Relaxed structures from a DFT study of S at the coincidence interface of Ru(0001) with N-terminated TiN(111)

They can include metastable forms and reference structures, such as a clean host or a free molecule. Learned potentials proposed many of the starting structures, and made any amorphous part.

A periodic cell (N52Ru95STi39), relaxed in r2SCAN with the first 42 atoms held:
187
Lattice="10.8172 0 0 -5.4086 9.368 0 0 0 21.232" pbc="T T T"
Ti 9.142 0.447 17.533
Ti 2.053 4.12 17.533
Ti -0.006 6.266 17.526
Ti 2.904 6.96 17.526
Ti -2.039 8.423 17.533
Ti 0.849 9.133 17.526
Ti 4.146 1.973 17.613
Ti 7.047 2.635 17.568
Ti -0.863 3.334 17.613
Ti 4.995 4.84 17.568
Ti -2.886 5.515 17.568
Ti 5.872 7.684 17.613
Ti 1.249 1.207 17.658
N 6.658 4.33 18.434
N 5.812 1.442 18.498
N 8.687 2.13 18.496
N 3.737 3.673 18.496
N -1.236 5.042 18.498
N 4.58 6.506 18.498
N -3.269 7.188 18.496
N 1.652 5.78 18.646
N -0.401 7.94 18.646
N 2.496 8.638 18.646
N 2.963 0.699 18.653
N 0.832 2.946 18.653
N 5.36 9.345 18.653
Ru 1.287 4.35 20.306
Ru -1.457 8.971 20.306
Ru 3.917 9.037 20.306
Ru 2.669 1.918 20.371
Ru 5.381 1.933 20.412
Ru 8.085 2.048 20.424
Ru -0.076 2.082 20.371
Ru 3.967 4.235 20.424
Ru 6.658 4.33 20.426
Ru -1.445 4.423 20.412
Ru 2.571 6.641 20.393
Ru 5.22 6.634 20.412
Ru -2.897 6.708 20.424
Ru -0.116 6.714 20.393
Ru -4.254 8.991 20.371
Ru 1.291 9.004 20.393
Ru -0.096 0.434 1.206
Ru 2.606 0.414 1.206
Ru 5.303 0.412 1.222
Ru 8.026 0.425 1.212
Ru 3.961 2.748 1.239
Ru -1.428 2.772 1.238
Ru 1.27 2.763 1.21
Ru 6.674 2.771 1.247
Ru -2.804 5.109 1.25
Ru -0.076 5.104 1.22
Ru 2.612 5.103 1.211
Ru 5.319 5.101 1.25
Ru 1.259 7.447 1.208
Ru -4.163 7.458 1.239
Ru -1.449 7.451 1.212
Ru 3.959 7.463 1.222
Ru -1.432 4.334 3.349
Ru 1.279 4.323 3.342
Ru 3.981 4.316 3.35
Ru -0.081 6.663 3.342
Ru 2.624 6.658 3.343
Ru -1.433 8.997 3.341
Ru 1.274 9.003 3.333
Ru 3.977 9.006 3.335
Ru -0.073 1.982 3.354
Ru 2.626 1.972 3.356
Ru 5.336 1.973 3.354
Ru 8.039 1.984 3.351
Ru 6.682 4.322 3.366
Ru -2.788 6.661 3.356
Ru 5.321 6.655 3.357
Ru -4.141 9.004 3.352
Ru -0.058 0.407 5.486
Ru 2.642 0.417 5.49
Ru 5.346 0.402 5.503
Ru 8.049 0.385 5.485
Ru -1.402 2.766 5.479
Ru 1.283 2.756 5.494
Ru 3.981 2.766 5.494
Ru 6.69 2.758 5.493
Ru -2.76 5.092 5.511
Ru -0.067 5.094 5.521
Ru 2.643 5.099 5.515
Ru 5.346 5.097 5.512
Ru -4.116 7.442 5.493
Ru -1.413 7.441 5.511
Ru 1.286 7.443 5.511
Ru 3.999 7.435 5.513
Ru 5.3 1.941 7.615
Ru 8.122 1.931 7.564
Ru -0.056 1.967 7.601
Ru 2.65 1.978 7.603
Ru 1.303 4.314 7.622
Ru -2.756 6.635 7.634
Ru -0.041 6.65 7.648
Ru 2.648 6.662 7.643
Ru -4.101 8.999 7.606
Ru -1.4 9.002 7.62
Ru 4.013 8.998 7.601
Ru -1.408 4.322 7.673
Ru 4.022 4.322 7.655
Ru 6.708 4.359 7.674
Ru 5.369 6.636 7.652
Ru 1.295 8.992 7.667
S 6.767 2.661 9.198
Ru 8.095 0.289 9.728
Ru -0.034 0.363 9.658
Ru 2.679 0.472 9.657
Ru -1.406 2.67 9.695
Ru 1.238 2.753 9.654
Ru 3.895 2.838 9.735
Ru -0.052 5.081 9.736
Ru 2.62 5.133 9.694
Ru 1.31 7.426 9.722
Ru 4.051 7.42 9.675
Ru -4.002 7.452 9.681
Ru -1.342 7.478 9.679
Ru 5.346 0.404 9.766
Ru -2.653 5.127 9.84
Ru 5.35 5.205 9.852
N 6.641 4.434 11.419
N 1.607 5.796 11.437
N 8.714 2.173 11.547
N -1.264 5.087 11.474
N 4.515 6.501 11.492
N -0.427 7.955 11.488
N 2.447 8.648 11.503
N 10.759 0.041 11.635
N 2.884 0.706 11.639
N 5.76 1.407 11.558
N 0.832 2.921 11.623
N 3.695 3.601 11.573
N -3.384 7.261 11.601
Ti 7.453 0.99 12.529
Ti -0.444 1.739 12.508
Ti 2.477 2.39 12.522
Ti 5.406 3.115 12.461
Ti 8.27 3.876 12.473
Ti 6.167 6.048 12.521
Ti -1.71 6.773 12.529
Ti 4.1 8.191 12.54
Ti -3.809 8.92 12.516
Ti 4.559 0.23 12.573
Ti 0.383 4.605 12.567
Ti 3.27 5.282 12.551
Ti 1.221 7.458 12.583
N 7.045 2.671 13.808
N -0.866 3.38 13.842
N 4.973 4.825 13.815
N -2.933 5.542 13.827
N -0.029 6.261 13.829
N 2.893 6.98 13.83
N 0.809 9.141 13.842
N 9.125 0.489 13.855
N 1.225 1.219 13.9
N 4.141 1.945 13.86
N 2.05 4.101 13.855
N 5.801 7.708 13.868
N -2.104 8.421 13.879
Ti 5.801 1.439 15.043
Ti 8.719 2.175 15.036
Ti 3.727 3.628 15.04
Ti 6.637 4.341 15.006
Ti -1.244 5.061 15.041
Ti 1.65 5.801 15.044
Ti 4.537 6.519 15.042
Ti -0.416 7.916 15.046
Ti 2.457 8.653 15.043
Ti 10.797 0.012 15.078
Ti 2.898 0.737 15.084
Ti 0.816 2.903 15.075
Ti -3.338 7.222 15.055
N 7.482 0.971 16.238
N 5.393 3.133 16.213
N 8.31 3.854 16.212
N 3.311 5.294 16.242
N 6.226 6.022 16.216
N -1.675 6.741 16.244
N 4.568 0.252 16.258
N -0.418 1.696 16.285
N 2.479 2.402 16.288
N 0.405 4.576 16.258
N 1.238 7.457 16.267
N 4.146 8.181 16.259
N -3.762 8.911 16.291

A periodic cell (N52Ru95STi39), relaxed in r2SCAN with the first 42 atoms held:
187
Lattice="10.8172 0 0 -5.4086 9.368 0 0 0 21.232" pbc="T T T"
Ti 9.142 0.447 17.533
Ti 2.053 4.12 17.533
Ti -0.006 6.266 17.526
Ti 2.904 6.96 17.526
Ti -2.039 8.423 17.533
Ti 0.849 9.133 17.526
Ti 4.146 1.973 17.613
Ti 7.047 2.635 17.568
Ti -0.863 3.334 17.613
Ti 4.995 4.84 17.568
Ti -2.886 5.515 17.568
Ti 5.872 7.684 17.613
Ti 1.249 1.207 17.658
N 6.658 4.33 18.434
N 5.812 1.442 18.498
N 8.687 2.13 18.496
N 3.737 3.673 18.496
N -1.236 5.042 18.498
N 4.58 6.506 18.498
N -3.269 7.188 18.496
N 1.652 5.78 18.646
N -0.401 7.94 18.646
N 2.496 8.638 18.646
N 2.963 0.699 18.653
N 0.832 2.946 18.653
N 5.36 9.345 18.653
Ru 1.287 4.35 20.306
Ru -1.457 8.971 20.306
Ru 3.917 9.037 20.306
Ru 2.669 1.918 20.371
Ru 5.381 1.933 20.412
Ru 8.085 2.048 20.424
Ru -0.076 2.082 20.371
Ru 3.967 4.235 20.424
Ru 6.658 4.33 20.426
Ru -1.445 4.423 20.412
Ru 2.571 6.641 20.393
Ru 5.22 6.634 20.412
Ru -2.897 6.708 20.424
Ru -0.116 6.714 20.393
Ru -4.254 8.991 20.371
Ru 1.291 9.004 20.393
Ru -0.106 0.437 1.208
Ru 2.593 0.42 1.208
Ru 5.293 0.415 1.22
Ru 8.013 0.432 1.209
Ru -1.44 2.776 1.238
Ru 1.258 2.766 1.208
Ru 3.95 2.752 1.238
Ru 6.661 2.775 1.246
Ru -2.814 5.112 1.246
Ru -0.088 5.107 1.22
Ru 2.603 5.105 1.209
Ru 5.307 5.105 1.246
Ru -4.174 7.464 1.238
Ru -1.462 7.454 1.209
Ru 1.248 7.453 1.21
Ru 3.949 7.469 1.22
Ru 8.011 1.994 3.349
Ru 1.255 4.328 3.336
Ru 3.958 4.324 3.35
Ru -2.816 6.669 3.35
Ru -0.109 6.67 3.337
Ru 2.603 6.668 3.337
Ru -1.461 9.007 3.336
Ru 1.25 9.017 3.337
Ru 3.949 9.02 3.336
Ru -0.1 1.992 3.357
Ru 2.601 1.98 3.357
Ru 5.312 1.986 3.354
Ru -1.459 4.337 3.355
Ru 6.657 4.329 3.358
Ru 5.3 6.664 3.354
Ru -4.167 9.014 3.356
Ru -0.105 0.421 5.497
Ru 2.603 0.43 5.498
Ru 5.282 0.437 5.497
Ru 8.016 0.428 5.494
Ru -1.461 2.76 5.497
Ru 1.241 2.771 5.497
Ru 3.945 2.775 5.496
Ru 6.648 2.776 5.504
Ru -2.812 5.102 5.504
Ru -0.104 5.089 5.497
Ru 2.596 5.101 5.491
Ru 5.312 5.113 5.504
Ru -4.154 7.455 5.497
Ru -1.463 7.46 5.493
Ru 1.246 7.453 5.489
Ru 3.971 7.466 5.494
Ru -0.108 1.977 7.609
Ru 2.592 1.994 7.609
Ru 5.298 2.007 7.644
Ru 7.978 1.983 7.632
Ru -1.473 4.313 7.643
Ru 1.254 4.322 7.62
Ru 3.963 4.356 7.632
Ru -2.793 6.647 7.632
Ru -0.144 6.631 7.593
Ru 2.656 6.657 7.586
Ru 5.325 6.664 7.643
Ru -4.152 9.015 7.609
Ru -1.467 9.009 7.622
Ru 3.953 9.023 7.621
Ru 1.23 9.066 7.593
Ru 6.655 4.329 7.683
S 1.256 7.444 9.203
Ru 7.99 0.344 9.717
Ru -0.076 0.373 9.665
Ru 2.628 0.479 9.665
Ru 5.255 0.527 9.714
Ru -1.513 2.646 9.685
Ru 1.186 2.771 9.666
Ru 3.874 2.876 9.684
Ru -0.173 5.019 9.71
Ru 2.535 5.168 9.716
Ru 4.061 7.441 9.71
Ru -4.03 7.464 9.685
Ru -1.384 7.477 9.716
Ru 6.585 2.732 9.793
Ru -2.747 5.065 9.788
Ru 5.306 5.188 9.792
N 6.66 4.329 11.309
N 5.848 1.432 11.489
N -1.24 5.081 11.491
N 1.678 5.746 11.547
N 4.553 6.484 11.489
N -0.441 7.941 11.541
N 2.514 8.678 11.544
N 10.793 0.029 11.64
N 2.911 0.694 11.639
N 8.781 2.181 11.597
N 0.866 2.903 11.641
N 3.736 3.571 11.595
N -3.352 7.245 11.594
Ti 7.529 0.967 12.544
Ti -0.393 1.718 12.524
Ti 2.515 2.378 12.523
Ti 5.423 3.097 12.497
Ti 8.349 3.879 12.496
Ti 3.312 5.262 12.542
Ti 6.211 6.023 12.496
Ti -1.675 6.768 12.545
Ti 1.251 7.455 12.522
Ti -3.776 8.898 12.524
Ti 4.593 0.224 12.556
Ti 0.434 4.595 12.555
Ti 4.136 8.176 12.553
N 7.07 2.66 13.819
N 5.006 4.812 13.819
N -2.916 5.523 13.818
N 0 6.253 13.831
N 2.916 6.971 13.831
N 0.836 9.138 13.832
N 9.16 0.485 13.87
N 1.25 1.209 13.911
N 4.172 1.935 13.857
N -0.839 3.376 13.858
N 2.078 4.088 13.871
N 5.827 7.683 13.856
N -2.078 8.421 13.87
Ti 5.822 1.434 15.046
Ti 3.749 3.617 15.05
Ti 6.659 4.331 15.01
Ti -1.233 5.055 15.046
Ti 1.671 5.801 15.046
Ti 4.569 6.504 15.045
Ti -0.393 7.915 15.047
Ti 2.472 8.646 15.047
Ti 0.002 0 15.084
Ti 2.92 0.731 15.085
Ti 8.732 2.169 15.05
Ti 0.828 2.893 15.085
Ti -3.323 7.208 15.05
N 7.494 0.964 16.243
N 5.407 3.128 16.218
N 8.326 3.849 16.218
N 3.324 5.291 16.242
N 6.243 6.016 16.218
N -1.66 6.739 16.243
N 4.581 0.247 16.259
N -0.404 1.688 16.29
N 2.492 2.4 16.29
N 0.417 4.574 16.258
N 1.25 7.453 16.268
N 4.16 8.172 16.258
N -3.748 8.905 16.291

A periodic cell (N52Ru95STi39), relaxed in r2SCAN with the first 42 atoms held:
187
Lattice="10.8172 0 0 -5.4086 9.368 0 0 0 21.232" pbc="T T T"
Ti 9.142 0.447 17.533
Ti 2.053 4.12 17.533
Ti -0.006 6.266 17.526
Ti 2.904 6.96 17.526
Ti -2.039 8.423 17.533
Ti 0.849 9.133 17.526
Ti 4.146 1.973 17.613
Ti 7.047 2.635 17.568
Ti -0.863 3.334 17.613
Ti 4.995 4.84 17.568
Ti -2.886 5.515 17.568
Ti 5.872 7.684 17.613
Ti 1.249 1.207 17.658
N 6.658 4.33 18.434
N 5.812 1.442 18.498
N 8.687 2.13 18.496
N 3.737 3.673 18.496
N -1.236 5.042 18.498
N 4.58 6.506 18.498
N -3.269 7.188 18.496
N 1.652 5.78 18.646
N -0.401 7.94 18.646
N 2.496 8.638 18.646
N 2.963 0.699 18.653
N 0.832 2.946 18.653
N 5.36 9.345 18.653
Ru 1.287 4.35 20.306
Ru -1.457 8.971 20.306
Ru 3.917 9.037 20.306
Ru 2.669 1.918 20.371
Ru 5.381 1.933 20.412
Ru 8.085 2.048 20.424
Ru -0.076 2.082 20.371
Ru 3.967 4.235 20.424
Ru 6.658 4.33 20.426
Ru -1.445 4.423 20.412
Ru 2.571 6.641 20.393
Ru 5.22 6.634 20.412
Ru -2.897 6.708 20.424
Ru -0.116 6.714 20.393
Ru -4.254 8.991 20.371
Ru 1.291 9.004 20.393
Ru -0.107 0.441 1.207
Ru 2.595 0.424 1.209
Ru 5.293 0.418 1.222
Ru 8.014 0.435 1.213
Ru -1.441 2.782 1.238
Ru 1.258 2.773 1.209
Ru 3.949 2.756 1.238
Ru 6.661 2.779 1.248
Ru -2.815 5.117 1.244
Ru -0.086 5.113 1.222
Ru 2.601 5.11 1.211
Ru 5.306 5.109 1.247
Ru -4.175 7.469 1.236
Ru -1.46 7.46 1.209
Ru 1.246 7.457 1.211
Ru 3.948 7.473 1.222
Ru 1.255 4.341 3.347
Ru -2.813 6.679 3.347
Ru -0.105 6.682 3.343
Ru 2.596 6.678 3.341
Ru -1.457 9.015 3.343
Ru 1.248 9.024 3.342
Ru 3.95 9.029 3.342
Ru -0.098 2.001 3.351
Ru 2.602 1.992 3.358
Ru 5.308 1.988 3.354
Ru 8.01 2.003 3.351
Ru 3.953 4.334 3.352
Ru 6.656 4.343 3.358
Ru -1.454 4.352 3.353
Ru 5.298 6.674 3.351
Ru -4.164 9.021 3.352
Ru -0.091 0.443 5.482
Ru 2.603 0.449 5.492
Ru 5.306 0.446 5.522
Ru 8.001 0.436 5.5
Ru -1.445 2.787 5.477
Ru 1.235 2.782 5.498
Ru 3.944 2.788 5.495
Ru 6.625 2.799 5.483
Ru -2.806 5.122 5.495
Ru -0.107 5.128 5.519
Ru 2.594 5.137 5.512
Ru 5.309 5.135 5.499
Ru -4.152 7.467 5.491
Ru -1.45 7.466 5.507
Ru 1.253 7.47 5.518
Ru 3.95 7.453 5.493
Ru -0.109 1.998 7.612
Ru 2.59 2.016 7.606
Ru 7.976 2.089 7.568
Ru -1.467 4.34 7.649
Ru 1.248 4.347 7.616
Ru 3.962 4.365 7.621
Ru -2.802 6.662 7.63
Ru 5.307 6.696 7.637
Ru -4.144 9.029 7.598
Ru -1.459 9.031 7.606
Ru 4.002 9.003 7.582
Ru 5.286 2.018 7.652
Ru 6.652 4.356 7.659
Ru -0.079 6.698 7.662
Ru 2.593 6.714 7.673
Ru 1.215 9.012 7.673
S 8.15 0.561 9.222
Ru 2.637 0.497 9.65
Ru -0.024 0.383 9.669
Ru 5.252 0.501 9.74
Ru -1.517 2.674 9.705
Ru 1.177 2.784 9.662
Ru 3.866 2.897 9.685
Ru -0.137 5.101 9.706
Ru 2.545 5.159 9.681
Ru 5.307 5.215 9.73
Ru 4.013 7.424 9.74
Ru -4.046 7.472 9.686
Ru -1.415 7.498 9.671
Ru 6.516 2.846 9.793
Ru -2.76 5.069 9.78
Ru 1.211 7.429 9.887
N 6.653 4.331 11.364
N 5.878 1.406 11.482
N -1.235 5.093 11.484
N 1.659 5.788 11.478
N 4.532 6.462 11.498
N -0.377 7.927 11.457
N 2.478 8.548 11.541
N 10.78 0.013 11.629
N 2.922 0.68 11.635
N 8.762 2.181 11.613
N 0.862 2.905 11.636
N 3.737 3.567 11.598
N -3.355 7.238 11.585
Ti 7.532 0.912 12.526
Ti -0.407 1.708 12.504
Ti 2.513 2.367 12.509
Ti 5.438 3.074 12.487
Ti 8.357 3.882 12.487
Ti 3.303 5.248 12.549
Ti 6.198 6.01 12.492
Ti -1.678 6.77 12.535
Ti 4.113 8.156 12.547
Ti -3.784 8.896 12.512
Ti 4.602 0.22 12.562
Ti 0.424 4.591 12.553
Ti 1.254 7.435 12.627
N 4.173 1.925 13.848
N 7.07 2.644 13.814
N 5.003 4.804 13.819
N -2.913 5.52 13.812
N -0.007 6.239 13.845
N 0.837 9.129 13.838
N 9.155 0.469 13.857
N 1.249 1.202 13.898
N -0.839 3.369 13.853
N 2.071 4.085 13.862
N 2.918 6.949 13.856
N 5.823 7.676 13.854
N -2.072 8.413 13.856
Ti 5.824 1.418 15.043
Ti 8.729 2.16 15.039
Ti 3.749 3.608 15.039
Ti 6.659 4.323 15.003
Ti -1.231 5.054 15.043
Ti 4.567 6.499 15.049
Ti -3.316 7.205 15.041
Ti 2.92 0.719 15.075
Ti 0.831 2.887 15.075
Ti 1.667 5.781 15.059
Ti -0.398 7.909 15.05
Ti 2.474 8.64 15.055
Ti 5.408 9.362 15.076
N 7.497 0.962 16.243
N 5.408 3.122 16.213
N 8.324 3.843 16.213
N 3.326 5.282 16.242
N 6.243 6.012 16.212
N -1.665 6.734 16.244
N 4.58 0.243 16.258
N -0.404 1.684 16.286
N 2.491 2.393 16.287
N 0.415 4.566 16.26
N 1.249 7.448 16.272
N 4.163 8.168 16.26
N -3.749 8.902 16.288

A periodic cell (N52Ru95STi39), relaxed in r2SCAN with the first 42 atoms held:
187
Lattice="10.8172 0 0 -5.4086 9.368 0 0 0 21.232" pbc="T T T"
Ti 9.142 0.447 17.533
Ti 2.053 4.12 17.533
Ti -0.006 6.266 17.526
Ti 2.904 6.96 17.526
Ti -2.039 8.423 17.533
Ti 0.849 9.133 17.526
Ti 4.146 1.973 17.613
Ti 7.047 2.635 17.568
Ti -0.863 3.334 17.613
Ti 4.995 4.84 17.568
Ti -2.886 5.515 17.568
Ti 5.872 7.684 17.613
Ti 1.249 1.207 17.658
N 6.658 4.33 18.434
N 5.812 1.442 18.498
N 8.687 2.13 18.496
N 3.737 3.673 18.496
N -1.236 5.042 18.498
N 4.58 6.506 18.498
N -3.269 7.188 18.496
N 1.652 5.78 18.646
N -0.401 7.94 18.646
N 2.496 8.638 18.646
N 2.963 0.699 18.653
N 0.832 2.946 18.653
N 5.36 9.345 18.653
Ru 1.287 4.35 20.306
Ru -1.457 8.971 20.306
Ru 3.917 9.037 20.306
Ru 2.669 1.918 20.371
Ru 5.381 1.933 20.412
Ru 8.085 2.048 20.424
Ru -0.076 2.082 20.371
Ru 3.967 4.235 20.424
Ru 6.658 4.33 20.426
Ru -1.445 4.423 20.412
Ru 2.571 6.641 20.393
Ru 5.22 6.634 20.412
Ru -2.897 6.708 20.424
Ru -0.116 6.714 20.393
Ru -4.254 8.991 20.371
Ru 1.291 9.004 20.393
Ru -0.093 0.45 1.21
Ru 2.608 0.429 1.206
Ru 5.309 0.427 1.222
Ru 8.025 0.441 1.212
Ru -1.424 2.788 1.24
Ru 1.272 2.777 1.209
Ru 3.964 2.764 1.239
Ru -2.801 5.124 1.249
Ru -0.075 5.119 1.222
Ru 2.615 5.119 1.212
Ru 5.32 5.117 1.25
Ru -4.161 7.474 1.24
Ru -1.448 7.466 1.21
Ru 1.262 7.465 1.208
Ru 3.96 7.48 1.222
Ru 6.674 2.786 1.25
Ru 1.282 4.36 3.338
Ru -0.076 6.698 3.339
Ru 2.629 6.694 3.345
Ru -1.43 9.031 3.337
Ru 1.28 9.04 3.341
Ru 3.973 9.043 3.337
Ru -0.071 2.017 3.358
Ru 2.634 2.005 3.353
Ru 5.342 2.007 3.357
Ru 8.039 2.017 3.353
Ru -1.428 4.367 3.359
Ru 3.984 4.352 3.356
Ru 6.686 4.354 3.358
Ru -2.785 6.693 3.356
Ru 5.322 6.689 3.359
Ru -4.136 9.035 3.352
Ru -0.055 0.437 5.478
Ru 2.651 0.471 5.486
Ru 5.35 0.475 5.511
Ru 8.057 0.468 5.51
Ru -1.414 2.811 5.491
Ru 1.307 2.822 5.476
Ru 3.993 2.813 5.491
Ru 6.698 2.824 5.505
Ru -2.764 5.147 5.507
Ru -0.047 5.156 5.516
Ru 2.641 5.153 5.518
Ru 5.363 5.154 5.514
Ru -4.106 7.494 5.496
Ru -1.405 7.498 5.5
Ru 1.295 7.501 5.507
Ru 4.002 7.502 5.52
Ru 0.013 1.993 7.546
Ru 2.653 2.045 7.601
Ru 8.014 2.04 7.646
Ru 5.367 2.063 7.643
Ru 1.307 4.393 7.644
Ru 4.035 4.396 7.63
Ru -2.74 6.694 7.634
Ru -0.033 6.73 7.641
Ru 2.663 6.738 7.636
Ru 5.371 6.718 7.646
Ru -4.088 9.061 7.593
Ru -1.403 9.07 7.606
Ru 1.316 9.084 7.645
Ru 4.004 9.079 7.639
Ru -1.395 4.447 7.657
Ru 6.724 4.385 7.694
S -1.267 2.783 9.216
Ru 0.006 0.373 9.677
Ru 2.679 0.526 9.657
Ru 5.357 0.548 9.677
Ru 1.258 2.812 9.678
Ru 3.936 2.909 9.676
Ru 2.639 5.202 9.678
Ru -3.989 7.517 9.671
Ru 4.045 7.489 9.698
Ru -1.314 7.556 9.687
Ru 1.344 7.559 9.685
Ru 8.051 0.438 9.766
Ru 6.577 2.819 9.849
Ru -2.683 5.219 9.84
Ru 0.054 5.26 9.81
Ru 5.357 5.259 9.798
N 6.624 4.324 11.308
N -1.282 5.001 11.43
N 1.586 5.724 11.433
N 5.814 1.401 11.507
N 4.516 6.448 11.474
N -0.443 7.896 11.524
N 2.455 8.586 11.475
N 2.879 0.675 11.64
N 8.686 2.069 11.627
N 0.808 2.858 11.63
N 3.705 3.552 11.594
N -3.41 7.215 11.594
N 5.345 9.362 11.634
Ti 4.548 0.187 12.533
Ti -0.469 1.674 12.548
Ti 2.46 2.364 12.509
Ti 5.375 3.047 12.524
Ti 8.31 3.773 12.48
Ti 3.262 5.234 12.542
Ti 6.171 5.974 12.524
Ti -1.726 6.714 12.496
Ti -3.814 8.873 12.515
Ti 7.481 0.899 12.569
Ti 0.371 4.539 12.563
Ti 1.208 7.414 12.573
Ti 4.11 8.121 12.557
N 7.034 2.63 13.822
N -0.876 3.344 13.843
N 4.969 4.787 13.815
N -2.943 5.492 13.804
N -0.036 6.219 13.821
N 2.882 6.934 13.824
N 0.8 9.108 13.84
N 9.127 0.441 13.87
N 1.222 1.181 13.905
N 4.14 1.912 13.856
N 2.04 4.064 13.854
N 5.801 7.659 13.853
N -2.099 8.39 13.857
Ti 5.798 1.406 15.047
Ti 3.722 3.606 15.043
Ti 6.633 4.315 15.012
Ti -1.261 5.035 15.029
Ti 1.645 5.77 15.043
Ti 4.537 6.482 15.039
Ti -3.343 7.192 15.039
Ti -0.421 7.885 15.039
Ti 2.455 8.613 15.043
Ti 2.898 0.718 15.075
Ti 8.704 2.145 15.052
Ti 0.802 2.872 15.08
Ti 5.385 9.345 15.082
N 7.479 0.945 16.244
N 5.389 3.111 16.215
N 8.306 3.833 16.214
N 3.306 5.277 16.244
N 6.227 6.002 16.213
N -1.679 6.723 16.239
N 4.565 0.231 16.255
N -0.418 1.674 16.289
N 2.474 2.384 16.288
N 0.399 4.559 16.255
N 1.233 7.437 16.265
N 4.145 8.158 16.261
N -3.76 8.891 16.286
